Computed values

Calculations on Sb_2 cluster on Ru(0001) fully covered with H occupying the fcc hollow sites (most stable structure located, not reacted with the substrate) with PBEsol (remark: the same calculation in r2SCAN+rVV10 missed its lab check; includes the adatoms' reaction with the surface's H) yield a per-atom dissociation energy of the supported cluster into isolated adatoms of -0.01 eV and an energy required to detach a single atom from the cluster onto the bare surface as an isolated adatom of -0.02 eV.
With r²SCAN, we obtain for the recoil ejection of F from the surface of initially adsorbate-free Mo(100) slab with F added at an areal density of 15.2 nm⁻² (0.79 nm² slab at 0 K, outermost F launched along the outward normal, 2 bonds to substrate Mo) a mean d_F-Mo to the surface prior to the kick of 2.08 angstrom, a net Bader charge of the kicked fluorine atom prior to recoil of -0.61 e and an average net atomic charge (Bader) per Mo atom bonded to it before the recoil is applied of 0.89 e.
Calculations on the gas-phase electron-impact dissociative ionization P(CF3)2 + e⁻ → CF3⁺ + P(CF3) + 2e⁻ with CCSD(T)//ωB97X-D3(BJ) (remark: not checked against measurements) yield a thermodynamic threshold (T = 0 K) of 11.78 eV.
Calculations on a defect pair of substitutional germanium on the lanthanum site and a lanthanum vacancy in hexagonal La2O3 (charge -1, spin 1/2, about C1 symmetry, nucleus: La with 7 O at 2.28 to 2.88 Å, 2.88 Å from the atom with the most spin) with DD-PBE0 on HSE06 geometries (remark: this charge is never the stable one) yield a net spin within the atom's Voronoi cell of -0.004 electrons.
Calculations on SiHMe3 adsorbed on bare GaN(10-10) (coverage 1.01 per nm², reacted: split into SiC2H7 (on N) and CH3 (on Ga), 1 Si-C bond opened) with RPBE-D3//r2SCAN+rVV10 (remark: not checked against measurements; other products may be lower) yield a reaction energy for chemisorption from the gas, with reaction at the surface (negative = exothermic) of -2.46 eV.
Calculations on substitutional palladium on the titanium site in rutile (TiO2) (μ_tot(q = 0) = 0 μB, μ_tot(q = -1) = 1 μB) with DD-r2SCAN (remark: depends on the cell's size) yield an acceptor ionization energy (0/−) of 1.87 eV and a trap depth Ec − Et (0/−) of 1.61 eV.
Calculations on a bilayer of PtSSe (Se-Pt-S from the bottom) on PtSe2 in AbC CbA stacking (sites lettered from the bottom, anions in capitals, strained to a common lattice) with HSE06-D3(BJ) on r2SCAN+rVV10 geometries (remark: not checked against measurements) yield a dipole potential step (upper vacuum relative to lower vacuum) of -760.4 mV.
With PBE0-D3(BJ)//ωB97X-D3(BJ), we obtain for the gas-phase dissociative electron attachment e⁻ + WOCl4(NCMe) → WCl4(NCMe)⁻ (rearranged) + O (NCMe: acetonitrile) (remark: not checked against measurements) a thermodynamic threshold (T = 0 K) of 3.35 eV.
Calculations on the band of the C-C stretch of CH bonded to two C (mixed with the bend of CH bonded to two C and Co; the highest in wavenumber of 4 such; 2 modes per cell) at the reacting site after the step aniline → NHPh* + H* (aniline dissociates at a bond to H) on clean Co(0001) surface (0.8 nm² surface cell) with rev-vdW-DF2 (remark: the product may have lower forms) yield a mean bond length ⟨r⟩ of the stretching bonds of 1.439 angstrom.
With r²SCAN, we obtain for an In atom (bonded to 5 O; to 6 O without the defect; 2.26 Å from the defect) at an O vacancy (charge 0; the missing O was bonded to 3 In; nearest metals In at 1.6 Å, In at 1.8 Å, In at 2.3 Å, Ga at 3.6 Å and In at 3.8 Å) in amorphous indium-gallium oxide (3:1 In:Ga) (remark: not checked against measurements; a learned potential made the glass; with the core hole its sign may differ) an initial-state indium 1s core-electron binding energy minus its mean value in the film without defects of 0.59 eV and an initial-state In 1s core-level shift (CLS) from the same atom's binding energy in the pristine structure of 0.25 eV.
Calculations on the aqueous cleavage, by acid hydrolysis with H3O⁺, of the Ge-O bond of GeF3-OSi(OH)3 in a cluster model of germanium silicate (3 additional explicit water molecules, 1 M etchant, associative mechanism) with ωB97M-V/SMD//B3LYP-D4 (remark: this method missed its lab check; the change with temperature is unreliable) yield a Δ‡G at 80 °C (greatest increase from the reactants or any preceding local minimum) of 48.0 kJ mol⁻¹, a log10 of the per-bond transition state theory rate in s⁻¹ at 80 °C in 1 M etchant of 5.8, a Δ‡G at 160 °C (greatest increase from the reactants or any preceding local minimum) of 65.6 kJ mol⁻¹ and a log10 of the per-bond transition state theory rate in s⁻¹ at 160 °C in 1 M etchant of 5.0.
With ωB97X-D3(BJ), we obtain for the reactant complex of the gas-phase ligand exchange Ta(CH3)2I3 + Al(CH3)3 → Ta(CH3)3I2 + Al(CH3)2I (singlet) a distance between the Al and I atoms that become bonded in the reaction of 2.89 angstrom and a Mayer bond order of the new Al–I bond made by the reaction of 0.30.
With RPBE//r2SCAN+rVV10, we obtain for the etch step (*Si)2(*SiCl)SiCl + HCl(g) → (*Si)(*SiCl)SiCl2 + *SiH (HCl breaking the Si-Si back bond; doped with As; As in place of a subsurface Si, two bonds from the site) on chlorine-passivated Si(100)-2×1 surface with one chlorine atom on each dimer atom (cell area 1.18 nm²) (remark: not checked against measurements; a state is metallic, and so sensitive to the k-mesh; for very heavy doping, and the dopant's effect is uncertain by about 0.1 eV; other bonds change too; the product probably lies well above its usual form) a reaction energy ΔEr (product relative to isolated reactants) of 1.57 eV.
Calculations on EtCpH on Ir(100) (EtCpH: 1-ethylcyclopentadiene) with detailed balance with unit sticking on optB88-vdW//rev-vdW-DF2 (remark: the same calculation in rev-vdW-DF2 missed its lab check on binding energies) yield a lg(k_des/s⁻¹) at T = 200 °C of -12.7, a lg(k_des/s⁻¹) at T = 300 °C of -7.1 and a lg(k_des/s⁻¹) at T = 400 °C of -3.2.
With RPBE//r2SCAN+rVV10, we obtain for the reaction Al-N-H* + TaCl5 → Al-N-TaCl4* + HCl (next cycle's ligand exchange; following N-H* + AlMe3 → N-AlMe2* + CH4 and then N-AlMe2* + NH3 → N-AlMe(NH2)* + CH4 and then N-AlMe(NH2)* + NH3 → N-Al(NH2)2* + CH4; the grafted Al is bonded to one N and two NH2 of the surface) on β-Si3N4(0001) with 6.0 NH2 and 6.0 NH per nm² (1.50 nm² cell) (remark: not checked against measurements; includes a rearrangement of the surface; other bonds change too) an initial-state adsorption energy ΔE_ads (negative if energetically favourable) of -1.10 eV.
With r²SCAN, we obtain for an O atom (bonded to 3 Ga; 3.64 Å from the defect) at an O vacancy (charge +2; the missing O was bonded to 1 In, 2 Ga and 1 Zn; nearest metals Ga at 1.9 Å, Zn at 2.2 Å, In at 2.3 Å, Ga at 2.4 Å and Ga at 3.5 Å) in amorphous oxide with a metal composition of In:Ga:Zn = 1:4:1 (remark: not checked against measurements; a learned potential made the glass; includes a lasting rearrangement of the glass; without the cell's charged background, about 0.2 eV higher per unit of positive charge; with the core hole its sign may differ) an initial-state oxygen 1s core-electron binding energy minus its mean value in the film without defects of -0.21 eV and an initial-state O 1s core-level shift (CLS) from the same atom's binding energy in the pristine structure of -0.19 eV.